First-principles data

We ran HSE06 ΔSCF on r²SCAN+rVV10 geometries on a Si atom (in C6H16NSi; bonded to 2 H and N, and to O of the surface) of reacted SiH3(NiPr2) (split into C6H16NSi (on Al and O) and H (on Al)) on clean α-Al$_{2}$O$_{3}$(0001) slab (surface coverage 0.73 nm⁻²) (remark: not checked against measurements; other products may be lower) and found that its ΔE$_{B}$(Si 2p3/2) relative to gaseous SiH$_{3}$(NiPr$_{2}$) (reference Si bound to 3 H and N) is 0.69 eV.
We ran ωB97M-V/C-PCM//B3LYP-D4 on the aqueous cleavage of the Si-Si bond of SiH3-SiH3 (a cluster model of silicon) by HF with HCl (adduct-free direct pathway, 1 M etchant as a preformed complex, 3 added explicit waters) (remark: this method missed its lab check) and found that its effective activation Gibbs energy at 25 °C (maximum rise above the lowest preceding minimum, reactants included) is 121.9 kJ/mol and its log10 of the Eyring rate constant per bond (s⁻¹) at 25 °C and 1 M preassociated etchant is -8.6.
When an O dangling bond (backed by one Si) near the interface of SiO2 on Si(001) under 1.5% biaxial tension (5.4 Å into the amorphous SiO$_{2}$ from interface 1, E$_{F}$ at the VBM of Si, vs. H$_{2}$ molecules) is calculated with HSE06 (remark: one site in one model; not checked against measurements), the E^f (q = 0), H-passivated site as reference is 3.12 eV and the E^f (q = -1), H-passivated site as reference is 2.94 eV.
When the reaction Si-Si + NH3 → Si-NH2 + H-Si of one molecule with one Si-Si bond in glassy SiO_x at x = 1.5 (Si$_{44}$O$_{66}$ structural model) (at one 2.34 Å bond picked as typical, with the attacked Si bonded to 2 O and 2 Si, and the leaving Si to 4 Si at angles of 96°, 97° and 104° to the bond, at the transition state) is calculated with r²SCAN+rVV10 (remark: the glass is a bond-switching model; the highest of 2 saddles), the imaginary frequency (rest of the glass fixed) is 147 cm⁻¹, the Si(attacked)–Si(leaving) distance is 3.25 Å, the distance between the attacked Si and the N of the molecule is 1.90 Å, the d(N_molecule–H_transferred) is 1.02 Å and the leaving Si–transferred H separation is 2.29 Å.
When interstitial H in a non-crystalline In-Ga-Zn mixed oxide (In:Ga:Zn = 5:1:3 by moles of metal) (charge -1, H coordinated by Zn at 1.65 Å and In at 1.84 Å, nearest-neighbour O of H at 2.59 Å) is calculated with r²SCAN (remark: a learned potential made the glass; this method's wavenumbers just missed their lab check), the frequency of the highest harmonic H mode is 1639 cm⁻¹ and the Bader charge on H is -0.41 e.
We ran r²SCAN+rVV10 on P42/nmc tetragonal Hf$_{0.5}$Zr$_{0.5}$O$_{2}$, Y on 6.25% of cation sites, compensating O vacancies on 1.56% of O sites (polar-phase (111) in-plane lattice, ε$_{∥}$ = +2%, this phase in its lowest-energy epitaxial orientation, single quasirandom Hf$_{15}$Zr$_{15}$Y$_{2}$O$_{63}$ supercell) (remark: not checked against measurements; the tetragonal cell is distorted, and is tetragonal only on average) and found that its shortest edge length of the pseudo-cubic unit cell is 5.106 Å, its intermediate pseudo-cubic cell parameter is 5.128 Å and its max(a$_{pc}$, b$_{pc}$, c$_{pc}$) is 5.225 Å.
When Sb_Mo point defect in suspended monolayer 2H-MoTe$_{2}$ is calculated with rev-vdW-DF2 (remark: not checked against measurements), the formation energy when neutral (from solid Sb and bcc Mo) is 3.38 eV.
When a C atom (in C4F5; bonded to 2 C, and to Ti of the surface) of reacted octafluorocyclobutane (split into F (on Ti), C4F5 (on Ti) and 2 × F (on Si and Ti)) on bare C54-phase TiSi$_{2}$(001) (surface coverage 0.64 nm⁻²) is calculated with PBEsol ΔSCF on r²SCAN+rVV10 geometries (remark: its lab check passed, but had no case like this; the thin slab distorts; the surface is metastable, as it has a lower form; other products may be lower), the C 1s core-electron binding energy (CEBE) from E$_{F}$ on a scale anchored to one measured line is 283.54 eV.
When a two-atom system of uncharged Na and Ru in free space (lowest-energy state found, separate α and β spatial orbitals) is calculated with scalar-relativistic CCSD(T) (remark: unlike r2SCAN's), the excess of α over β electrons at an interatomic distance of 0.6 Å is 3 and the excess of α over β electrons at an interatomic distance of 0.9 Å is 3.
When a Ga atom (bonded to 4 O and 1 H; to 4 O without the defect; 1.75 Å from the defect) at an O vacancy holding one H (charge +1; as H on metal; the missing O was bonded to 1 In and 2 Ga; nearest metals Ga at 1.8 Å, Ga at 2.0 Å, In at 2.5 Å, In at 3.2 Å and Zn at 3.2 Å) in amorphous InGaZnO$_{4}$ quenched at 270 K/ps is calculated with r²SCAN (remark: such values missed their lab check; a learned potential made the glass; includes a lasting rearrangement of the glass), the C_Q (e²qQ/h) of ⁷¹Ga is -32.2 MHz and the electric-field-gradient (EFG) asymmetry η is 0.53.
We ran r²SCAN+rVV10 on an unsupported 5-cation-layer (111) slab cleaved from ferroelectric o-ZrO$_{2}$ (Pca21) (polar c axis, 1 × (3 O → 2 N) per 46 Å² cell on each surface) (remark: not checked against measurements; it may have no barrier to the lower form; only metastable) and found that its polar displacement ratio u$_{mid}$/u$_{bulk}$ (mid-film component along u$_{bulk}$) is 43 %, its size of the in-plane polar shift between the cation and anion sublattices in the middle of the film is 0.138 Å and its mid-slab polar offset of cations from anions in the direction of the positive surface is 0.036 Å.
When the Ge vacancy (V$_{Ge}$) in rutile germanium dioxide (charge -1, spin 1/2, about Cs symmetry, nucleus: Ge with 6 O at 1.73 to 2.03 Å, 2.86 Å from the atom with the most spin) is calculated with PBEsol on HSE06 geometries (remark: the state is in doubt), the ⁷³Ge NQCC (eQV_zz/h) is 44.5 MHz and the N↑ − N↓ in the atom's Voronoi cell is -0.002 electrons.
We ran BEEF-vdW on rev-vdW-DF2 geometries on an ordered monolayer of the phosphonic acid C6H7O3P (R-PO(OH)2 → RPO3H* + H*, R = phenyl, H* on a surface anion) on bare monoclinic WO$_{3}$(001) substrate (Γ = 3.69 molecules nm⁻², 2/cell) (remark: this kind of calculation missed its lab check; such changes were mostly too negative; protons moved, so the layer isn't quite the equation's product) and found that its change in work function after coating, taken as the vacuum-level step with band bending neglected is -2.15 eV.
When the gas-phase ion-pair formation e⁻ + GaBr3(NHMe2) → GaBr3⁻ + HNMe2⁺ + e⁻ is calculated with PBE0-D3(BJ)//ωB97X-D3(BJ) (remark: not checked against measurements), the thermochemical threshold at 0 K is 7.51 eV.
When Mo$_{3}$B$_{2}$ (space group P4/mbm, no. 127) is calculated with RPBE + Boltzmann transport (remark: the same calculation in r2SCAN missed its lab check), the phonon-limited electrical resistivity along a at 673 K is 51.6 μΩ cm, the phonon-limited electrical resistivity along c at 673 K is 80.4 μΩ cm and the orientationally averaged phonon-limited resistivity at 673 K is 58.6 μΩ cm.
We ran RPBE at r²SCAN's lattice on Mg on Sc's site next to N on O's site in cubic Sc2O3 (space group Ia-3) (charge +2, C1 symmetry) and found that its bond length r(N–O) in the defect centre is 1.277 Å and its interatomic distance d_Mg–O from the defect Mg, averaged over 4 adjacent O atoms is 2.015 Å.
We ran PBE0-D3(BJ)//ωB97X-D3(BJ) on the gas-phase dissociative electron attachment e⁻ + XeF3 → XeF2⁻ + F (remark: not checked against measurements) and found that its thermochemical threshold at 0 K is -2.40 eV.
We ran r²SCAN-D4//ωB97X-D3(BJ) on the process CrOF(g) + e⁻ → CrO(g) + F⁺(g) + 2e⁻ (remark: not checked against measurements) and found that its thermochemical threshold at 0 K is 23.20 eV.
We ran GGA-PBEsol on polar orthorhombic (Pca21) ZrO2 with N on 3.12% of the anion sites and H on 3.12% of the anion sites (at zero stress, Zr$_{32}$O$_{60}$N$_{2}$H$_{2}$ supercell without domain walls, tensor axes: 1 long axis, 3 along P (P = 0 in fluorite)) (remark: not checked against measurements) and found that its elastic modulus C44 is 77 GPa, its elastic modulus C55 is 82 GPa and its elastic modulus C66 is 114 GPa.
We ran r²SCAN+rVV10 on one NO molecule in amorphous SiO$_{2}$ (densified) (at one supercell's bottleneck, ringed by 8 Si and 8 O atoms and centred 1.68 Å from the nearest atom of the empty host, with a closest N–O contact of 2.36 Å) (remark: not checked against measurements; the glass is a bond-switching model; the search can miss sites where the gas takes an electron or reacts; a lower path may be missing) and found that its E$_{a}$ for permeation (highest transition state on the easiest route through the glass vs. the free gas) is 1.32 eV, its energy barrier for diffusion along the easiest path through the glass (highest point minus lowest-energy site) is 1.63 eV and its zero-point energy (ZPE) correction to the energy barrier for permeation is 0.06 eV.
We ran rev-vdW-DF2 on the reaction PO* → O* + P* on Al/Sc-terminated Al3Sc(111) (remark: the saddle has no imaginary mode on a rigid slab) and found that its O-P bond length in the transition state (breaking bond) is 1.96 Å, its q$_{Bader}$(ads) at the TS is -2.25 e and its zero-point vibrational energy correction to the forward reaction barrier is -0.03 eV.
We ran r²SCAN on an O vacancy with added H and F near the interface of amorphous HfO$_{2}$ on amorphous In$_{3}$GaZn$_{2}$O$_{8}$ (0.5 Å into the a-In$_{3}$GaZn$_{2}$O$_{8}$ from interface 1) (remark: one site in one model; not checked against measurements) and found that its binding energy (positive if bound) relative to a free H atom and a free F atom (charge 0 before and after) is 7.39 eV and its binding energy (positive if bound) relative to a free H atom and a free F atom (Fermi level at the CBM of amorphous In3GaZn2O8) is 8.10 eV.
When an F atom (in FN; bonded to N) of reacted NF3 (split into FN (on Ru) and 2 × F (on Ru)) on (2×2)-O_hcp/Ru(0001) at θ_O = 0.25 (surface coverage 0.99 nm⁻²) is calculated with PBEsol ΔSCF on r²SCAN+rVV10 geometries (remark: not checked against measurements; other products may be lower), the F 1s CLS vs. N-bonded F in gas-phase NF$_{3}$ (WF of the adsorbate-free surface added) is -5.20 eV.
When the gas-phase dissociative ionization e⁻ + SnCl4(NHMe2) → SnCl4⁺ + HNMe2 + 2 e⁻ is calculated with PBE0-D3(BJ)//ωB97X-D3(BJ) (remark: not checked against measurements), the thermochemical threshold at 0 K is 11.90 eV.